Calculated properties

Gd2Mo3O12 in Pba2 by DFT-HSE06 → theoretical electronic band gap 5.1 eV
Hf2Nb2Mn6GaAl in R3m by DFT-r2SCAN → theoretical electronic band gap 0.0 eV
NaCuVF7 in C2/c by DFT-HSE06 → theoretical electronic band gap 3.6 eV
NaSr2TcO6 in P21/c by DFT-r2SCAN → theoretical electronic band gap 1.7 eV
Co2NiGa4 in I4/mmm by DFT-r2SCAN → theoretical electronic band gap 0.0 eV
L12 Ni3Ge by DFT-r2SCAN → theoretical electronic band gap 0.0 eV
thorium ditelluride in P-62m by DFT-HSE06 → theoretical electronic band gap 0.0 eV
Sr3PtTe4 in R-3m by DFT-r2SCAN → theoretical electronic band gap 0.0 eV
TbRuO4 in P21/c by DFT-HSE06 (remark: 4f levels left out) → theoretical electronic band gap 1.9 eV
NaLiB4O7 in Fdd2 by GW (G₀W₀@r2SCAN) → theoretical electronic band gap 9.6 eV
SrCa2RuH8 in P-3m1 by DFT-HSE06 → theoretical electronic band gap 3.3 eV
Y2Mn3P4 in P63/mmc by r2SCAN+rVV10 → theoretical electronic band gap 0.0 eV
InI in Cmcm by DFT-r2SCAN → theoretical electronic band gap 1.5 eV
BeAs2O6 in C2 by r2SCAN+rVV10 → theoretical electronic band gap 3.9 eV
Ba2Sr2Ca(BO3)3Cl in C2221 by DD-RSH-CAM with spin-orbit coupling → theoretical electronic band gap 7.8 eV
Ni4Pd6H in Cmmm by DFT-r2SCAN → theoretical electronic band gap 0.0 eV
Co3NiAlSi3 in Pm by DFT-r2SCAN → theoretical electronic band gap 0.0 eV
Co2Pd14S7 in Fmm2 by DFT-r2SCAN → theoretical electronic band gap 0.0 eV
CeRuB4 in P4/mmm by DFT-r2SCAN → theoretical electronic band gap 0.0 eV
Sr2Bi3RuO12 in P-1 by DFT-HSE06 → theoretical electronic band gap 1.3 eV
Ni2Se3 in Pmmn by r2SCAN+rVV10 → theoretical electronic band gap 0.3 eV
LiCa3IrO6 in R-3c by DFT-HSE06 → theoretical electronic band gap 1.5 eV
HgCd3Te4 in Pmn21 by G0W0 with spin-orbit coupling → theoretical electronic band gap 1.1 eV [measured: Cd0.75Hg0.25Te (alloy, F-43m): optical gap = 1.03 eV (film, electrodeposited, annealed at 300 C, optical absorption)]
GaZr2MoN5 in P1 by DFT-r2SCAN → theoretical electronic band gap 0.8 eV